First-principles data

Compound  Space group  Case  Functional  net spin magnetic moment per cell [μB]
Sr3CaS4  Cmmm  N substituting for S (next to 1 Ca and 5 Sr), 1 in 16  DFT (r2SCAN)  1